Computed values

r2SCAN+D3(BJ) predicts that As substituting for S (4-fold site) in BiSbOS2 (space group Cmme) (1 in 12) has a lattice parameter along the a axis of 5.491 Å, a b of 5.495 Å, a lattice parameter c of 13.78 Å, an average bond length at the dopant site (4 nearest neighbors) of 2.794 Å and a relative change in volume per atom of 0.575 %. HSE predicts that wurtzite gallium nitride (space group P6_3mc) has a calculated band-gap energy of 3.2 eV. Experiment gives GaN (P63mc) a band gap of 3.44 eV (wurtzite, 300 K). GGA-PBEsol predicts that WNiIrCo (space group Ama2) has an average nearest-neighbor distance around Ni (CN = 12) of 2.601 Å. GGA-PBEsol predicts that Ba3WO6 (tribarium tungstate) (space group C2/m) has a lowest q = 0 optical phonon frequency ν_opt (minus sign if imaginary) of 68.84 cm^-1. r²SCAN gives Pt3Mn (space group P6_3/mmc) a magnetic moment per atom of 1.2 μ_B/atom. Experimentally, Pt3Mn (Cu3Au type, Pm-3m) has a saturation moment per atom of 1.03 μB (77 K). r²SCAN gives MnRh2Al (space group Fm-3m) a density of states N(E) averaged over approximately E_F ± 0.4 eV of 0.547 states/eV per atom, a spin polarization near E_F of 61.15 % and a largest on-site spin moment of 3.737 μ_B. r²SCAN gives a neutral Pt vacancy (V_Pt) (site 2 of 2) in PdPt4S8 (space group R-3m) (26 atoms/cell) a density of states N(E) averaged over approximately E_F ± 0.4 eV of 0.205 states/eV per atom. HSE gives a (100)-oriented surface of Bi2InTi5 (space group I4/mcm) (thickness t = 10.6 Å) (remark: doubtful: it includes the strain energy of another functional's geometry) a specific surface energy of 1.4 J m-2. PET-MAD-S 1.6 (machine-learned potential) predicts that a neutral Pb-on-Sn antisite (site 1 of 3) in Pb4Sn3S5Se2 (space group Cm) (42-atom cell, from the pure elements) has an energy of formation of -0.6 eV. r2SCAN+SOC predicts that Au replacing Pd (Au_Pd) in PdLa (space group Pnma) (1-in-16 replacement) has a density of states N(E) averaged over approximately E_F ± 0.4 eV of 0.720 states/eV per atom. GGA-PBEsol predicts that a neutral Zn vacancy (site 2 of 2) in HZn2BO4 (space group P21) (32-atom cell, from the pure elements) has an energy of formation of 6.0 eV. r²SCAN predicts that Cd replacing Zn (Cd_Zn) in AlZnY2 (space group Amm2) (1-in-6 replacement) has an energy of substitution of 0.1 eV.